Simulation summary

crystal  space group  system  method  remark  result  lab value
B2 CoFe  Pm-3m  +3% strain applied along the [111] axis  PBE  -  magnetization M 2.28 μB per atom  unstrained CoFe (Pm-3m): saturation moment per atom 2.4 μB (nearly complete atomic order)
Au3CuSn4  C2/m  -1% biaxial strain in the (001) plane  SevenNet-0 (machine-learned potential)  -  cell volume per atom 22.6 Å3/atom  -
GaBNP  P3m1  -  SCAN  -  cell volume per atom 11.7 Å3/atom  -
TaNbCo6  P-6m2  -1.2% biaxial strain in the (0001) plane  PET-MAD-S 1.6 (machine-learned potential)  -  cell volume per atom 11.5 Å3/atom  -
HfZrSi2  P4/mmm  -  PET-MAD-S 1.6 (machine-learned potential)  -  bulk modulus B 124 GPa  -
NaZrAl4  Pm  -  PBEsol  -  mean distance d_avg of the 14 nearest atoms from the Zr site 3.156 Å  -
NbTiN2  P4/mmm  biaxial ε∥ = -2%, (100) plane  PBEsol  -  cell volume per atom 9.7 Å3/atom  -
AuNaTe4  P2/c  -  MACE-MPA-0 (machine-learned potential)  doubtful: it relaxed to a cell whose proportions differ from the given one's by over 8%  E_form -0.28 eV per atom  -